gaseous Zr(NMe2)2 was studied in PBE0-D3(BJ) (remark: a ground state's spin is unsure), where its E(triplet) − E(singlet) equals -0.5 kJ mol⁻¹.
one Mg atom on free-standing graphene with a six-atom hole (one ring) whose 6 rim atoms each carry one F was studied in RPBE on r2SCAN+rVV10 geometries (remark: not checked against measurements; a trap on the path costs more to leave), where its penetration barrier through the sheet from the landing site equals 0.07 eV.
the gas-phase dissociation Ir(SiH3)(CO)2 → Ir(CO)2 + SiH3 was studied in PBE0-D3(BJ)//ωB97X-D3(BJ) (remark: not checked against measurements; includes a large, rough spin-orbit shift), where its bond dissociation energy D_0 equals 2.81 eV.
The etch step (*Ge)2(*GeH)SiF + HF(g) → (*Ge)(*GeH)SiF2 + *GeH (HF breaking the Si-Ge back bond) on H-terminated Si0.5Ge0.5(100)-(2×1) with one H per dimer atom (Si site, starting coordination 1 F (1.61 Å) + 3 Ge (2.38, 2.39, 2.45 Å), rupture of the 2.39 Å bond, lateral cell area 1.22 nm²) was studied in rev-vdW-DF2//r2SCAN+rVV10 (remark: r2SCAN+rVV10 missed its lab check on barriers; one random arrangement of the alloy), where its activation energy from the adsorbed state equals 1.41 eV, its transition-state energy minus the sum of the isolated reactant energies equals 1.06 eV and its backward activation energy E_a,b equals 1.77 eV.